{"formula": "pair of neutral Ni and Rh atoms in vacuum", "case": "lowest-lying state found, measured from the free-atom dissociation limit", "xc": "scalar-relativistic ωB97M-V", "remark": "not checked against measurements", "interaction energy (0.3 Å apart) [eV]": 8029.3, "interaction energy (0.35 Å apart) [eV]": 5393.6, "interaction energy (0.4 Å apart) [eV]": 3736.0, "interaction energy (0.45 Å apart) [eV]": 2672.0, "interaction energy (0.5 Å apart) [eV]": 1962.8, "interaction energy (0.6 Å apart) [eV]": 1031.6}
{"formula": "gaseous NbCl5(CO)⁻", "case": "doublet, anion of: carbonylpentachloroniobium", "xc": "ωB97X-D3(BJ)", "zero-point energy [eV]": 0.371, "lowest harmonic wavenumber [cm-1]": 52, "highest harmonic wavenumber [cm-1]": 2227}
{"formula": "bare Pt(111)", "case": "reaction Hf(NMe2)4 → C8H23HfN4* + H* (by C-H scission; Hf(NMe2)4 = tetrakis(dimethylamido)hafnium) at a full inhibitor layer of trimethoxy(propyl)silane (bound by Si(nPr)(OMe)3 → SiC6H15O3* + ½ H2; 1.8 per nm²), 1.67 nm² cell, gas at 10 Pa", "xc": "transition-state theory on r²SCAN+rVV10", "remark": "not checked against measurements; assumes that the H is carried off; with estimated vibrations", "log10 of the net rate per site in s⁻¹, ignoring competing reactions (150 °C)": -2.3, "log10 of the net rate per site in s⁻¹, ignoring competing reactions (250 °C)": -3.0, "log10 of the net rate per site in s⁻¹, ignoring competing reactions (350 °C)": -3.5}
{"formula": "TiSi", "sg": "Pnma", "case": "Ti on Si's site paired with one Si vacancy", "xc": "DFT (PBEsol)", "remark": "the same calculation in r2SCAN missed its lab check on diffusion in compounds; a lower path may exist", "migration barrier (along a) [eV]": 3.01, "activation energy of diffusion, formation plus migration (along a, stoichiometric crystal at 300 °C) [eV]": 7.86, "migration barrier (along c) [eV]": 3.01, "activation energy of diffusion, formation plus migration (along c, stoichiometric crystal at 300 °C) [eV]": 7.86}
{"formula": "thermal ALD of TaSi2 on Si-terminated TaSi2(10-12) from TaCl5, then SiH4, then H2", "case": "doses: 10 Pa for 2 s then 100 Pa for 10 s then 100 Pa for 10 s, with 5 s purges", "xc": "a mean-field microkinetic model on rev-vdW-DF2 (worse than guessing on published processes)", "remark": "this model missed its lab check; some by-products' volatility is assumed; saturation is unsure, as dense layers rebuild the surface; rests on which adsorbates are assumed to crowd each other; a dose's limit may be the assumed depth at some temperatures", "lowest temperature of the ALD window (scanned from 50 to 400 °C) [°C]": 275, "highest temperature of the ALD window (scanned from 50 to 400 °C) [°C]": 400}
{"formula": "gas-phase dissociative ionization e⁻ + Al(iPr)Cl → AlCl + iPr⁺ + 2 e⁻", "xc": "PBE0-D3(BJ)//ωB97X-D3(BJ)", "remark": "not checked against measurements", "thermochemical threshold energy at 0 K [eV]": 8.49}
{"formula": "CH adsorbed on Ni/Si-terminated NiSi(111)", "case": "in-plane cell area 1.16 nm²", "xc": "rev-vdW-DF2", "remark": "the surface itself rearranges; lies above a mixture of thinner and denser layers in rev-vdW-DF2", "work function (8.6 per nm²) [eV]": 3.91, "mean Bader charge per adsorbate (8.6 per nm²) [e]": -1.70}
{"formula": "N–O bond scission in NO* to give N* and O* on Si-terminated hexagonal MoSi₂(101̄1)", "xc": "harmonic transition-state theory on r²SCAN+rVV10//rev-vdW-DF2", "remark": "the same calculation in rev-vdW-DF2 missed its lab check on barriers", "log10 of the forward rate constant in s⁻¹ (200 °C)": 11.6, "log10 of the forward rate constant in s⁻¹ (300 °C)": 11.9, "log10 of the forward rate constant in s⁻¹ (400 °C)": 12.1, "log10 of the backward rate constant in s⁻¹ (300 °C, per site at unit coverages)": -9.4}
{"formula": "one potassium atom on an unsupported 1H-phase MoTe₂ monolayer with one tellurium vacancy on the upper side", "xc": "r²SCAN+rVV10", "remark": "this method missed its lab check", "binding energy (at its deepest site, against the free atom, positive if bound) [eV]": 2.67, "energy relative to the free atom (at the transition state for passing through) [eV]": 2.91, "energy relative to bulk K (at its deepest site) [eV]": -1.74, "energy relative to bulk K (at the transition state for passing through) [eV]": 3.83, "energy relative to an adatom on the pristine sheet (at its deepest site) [eV]": -1.15, "energy relative to an adatom on the pristine sheet (at the transition state for passing through) [eV]": 4.43}
{"formula": "gaseous GeHMe2", "case": "name: hydridodimethylgermanium", "xc": "binary-encounter-Bethe (BEB) theory on Hartree-Fock orbitals with an ωB97M-V threshold", "remark": "not checked against measurements", "total electron-impact ionization cross section at 50 eV [Å²]": 9.82, "total electron-impact ionization cross section at 70 eV [Å²]": 10.1, "total electron-impact ionization cross section at 100 eV [Å²]": 9.51, "total electron-impact ionization cross section at 200 eV [Å²]": 7.22, "total electron-impact ionization cross section at 500 eV [Å²]": 4.09, "total electron-impact ionization cross section at 1000 eV [Å²]": 2.44}
{"formula": "Si(NH₂)(OH)₂-NHSiH₃ + H₃O⁺ acid hydrolysis reaction in water (Si–N cleavage, silicon nitride cluster model)", "case": "associative pathway, 3 additional explicit waters, etchant concentration 1 mol/L", "xc": "DLPNO-CCSD(T)/CBS//B3LYP-D4 plus ωB97M-V/SMD solvation", "remark": "this method missed its lab check; the change with temperature is unreliable; ωB97M-V's Si-N barriers are far below those from measured etch rates", "log10 of the Eyring rate per bond in s⁻¹ (80 °C, 1 mol/L of etchant)": 9.0, "log10 of the Eyring rate per bond in s⁻¹ (160 °C, 1 mol/L of etchant)": 7.7}
{"formula": "N on O's site in amorphous In-Zn oxide (In:Zn = 1:5)", "case": "at an O site originally bonded to Zn at 2.00 Å, Zn at 2.11 Å, In at 2.15 Å, In at 2.21 Å", "xc": "HSE06 (relaxed in HSE06)", "remark": "a learned potential made the glass; not checked against measurements, and a related check on crystals missed; one site in one model", "transition level below conduction band (+1/0) [eV]": 0.27, "transition level below conduction band (0/-1) [eV]": 0.52, "transition level above valence band (+1/-1) [eV]": 1.82, "transition level above valence band (+1/0) [eV]": 1.95, "transition level above valence band (0/-1) [eV]": 1.70}
{"formula": "the gas-phase dissociation ZnF(NH2)⁺ → Zn(NH2) + F⁺", "xc": "ωB97M-V//ωB97X-D3(BJ)", "remark": "not checked against measurements", "dissociation energy at 0 K [eV]": 13.22}
{"formula": "gas-phase reaction SnH3(OtBu) → SnH2(OtBu) + H", "xc": "ωB97M-V//PBE0-D3(BJ)", "bond dissociation enthalpy at 298 K [kJ/mol]": 309.1, "Gibbs energy of reaction at 298 K and 1 bar [kJ/mol]": 274, "Gibbs energy of reaction at 500 K and 1 bar [kJ/mol]": 249, "Gibbs energy of reaction at 700 K and 1 bar [kJ/mol]": 224}
{"formula": "amorphous In-Zn oxide (In:Zn = 2:1)", "case": "O atom (neighbours In at 2.01 Å (which has 4 O), In at 2.07 Å (6 O), In at 2.14 Å (5 O)), defect-free, quenched sample 2", "xc": "LAK ΔSCF on r²SCAN geometries", "remark": "not checked against measurements; a learned potential made the glass", "core-level O 1s binding-energy shift (relative to its element's mean in the defect-free film) [eV]": -0.01}
{"formula": "Σ75 (7-51)[11-2] symmetric tilt grain boundary in diamond-cubic Si", "xc": "hybrid DFT (HSE06)", "remark": "from thin grains and few k-points, so it can be tenths of an eV off", "theoretical band gap [eV]": 1.41, "highest occupied level relative to the bulk valence band maximum [eV]": -0.07, "lowest empty level relative to the bulk conduction band minimum [eV]": 0.21}
{"formula": "substrate-free HfO₂ film with a thickness of 6 cation layers, cut parallel to the (100) plane of the polar Pca21 crystal", "case": "polar axis: c, surface substitution: O by NH, 2 per face, cell area: 25 Å²", "xc": "r²SCAN+rVV10", "remark": "not checked against measurements", "mean bond length in cation layer 1 (counted from the surface, mean of both faces) [Å]": 2.068, "mean bond length in cation layer 2 (counted from the surface, mean of both faces) [Å]": 2.131, "mean bond length in cation layer 3 (counted from the surface, mean of both faces) [Å]": 2.127}
{"formula": "gas-phase ion-pair formation e⁻ + BMe(OH)2 → B(OH)2⁺ + CH3⁻ + e⁻", "xc": "ωB97M-V//ωB97X-D3(BJ)", "remark": "not checked against measurements", "thermochemical threshold energy at 0 K [eV]": 11.14}
{"formula": "Ru (112̄6) surface", "sg": "No. 194", "case": "off-cut from (0001), not reconstructed", "xc": "RPBE on rescaled PBEsol geometries", "remark": "not checked against measurements", "work function [eV]": 4.22, "experimental value": "Ru (hcp, P63/mmc): work function 4.71 eV (298 K)"}
{"formula": "Mo(110) (clean surface)", "case": "Ti atom (in Cl3Ti; bonded to 3 Cl, and to 3 Mo of the surface) of the adsorbed product of the step TiCl4 → TiCl3* + Cl*, coverage = 0.89/nm2", "xc": "PBEsol ΔSCF on r²SCAN+rVV10 geometries", "remark": "not checked against measurements; the product may have lower forms; less sure for a transition metal in a compound", "core-level Ti 2p3/2 binding-energy shift (relative to Ti bonded to 4 Cl in gaseous TiCl4, after adding the adsorbate-free surface's work function) [eV]": -5.71}
{"formula": "hydroxylated monoclinic ZrO2(-111), with 4.5 bridging OH per nm²", "case": "reaction [C2H3O2]* + MoCl5 → Cl* + [C2H3O2]MoCl4* at a full inhibitor layer of acetic acid (bound by AcOH + OH* → C2H3O2* + H2O; 4.5 per nm²), 1.33 nm² cell", "xc": "optB88-vdW//r²SCAN+rVV10", "remark": "not checked against measurements; an unconfirmed saddle; other bonds change too", "transition-state energy (relative to the separated reactants) [eV]": -0.13, "activation barrier (from the adsorbed state) [eV]": 0.73}
{"formula": "gaseous CrO2F2 in the saturated vapor over solid CrO2F2", "case": "layered solid with P21/c symmetry and 4 formula units per primitive unit cell", "xc": "PBE0-D4//rev-vdW-DF2", "remark": "the same calculation in rev-vdW-DF2 missed its lab check on differences between like compounds; melting and decomposition are ignored; the volume may be wrong, to judge by measurements; the crystal's bond lengths may be wrong, to judge by measurements", "mole fraction (at the temperature where the vapor pressure is 1 Torr)": 1}
{"formula": "gaseous SiOCl⁻", "case": "singlet, anion of: chlorooxosilicon", "xc": "ωB97X-D3(BJ)", "zero-point energy [eV]": 0.107}
{"formula": "oxygen vacancy near the a-HfO₂/a-InGaZnO₄ interface", "case": "2.4 Å into the amorphous InGaZnO4 from interface 1, total charge +1, reaction: H in the O vacancy → the vacancy + H on a nearby anion", "xc": "HSE06 + transition-state theory with a kT/h prefactor", "remark": "one path at one site in one model; the products have a lower arrangement; not checked against measurements", "log10 of the zero-point-corrected reverse rate per second (at 125 °C)": 8.2, "log10 of the zero-point-corrected reverse rate per second (at 400 °C)": 10.4}